{"compound": "GeSn", "space_group": "P63mc", "method": "DFT-r2SCAN", "remark": "doubtful: it includes the strain energy of another functional's geometry", "ΔE relative to I-4m2 [meV/atom]": -224.8}
{"compound": "zinc blende GeSi", "space_group": "F-43m", "method": "PET-OMAD-S (machine-learned potential)", "ΔE relative to I-4m2 [meV/atom]": -205.5}
{"compound": "PbSi", "space_group": "P63mc", "method": "DFT-PBEsol", "remark": "doubtful: it includes the strain energy of another functional's geometry", "ΔE relative to I-4m2 [meV/atom]": -39.15}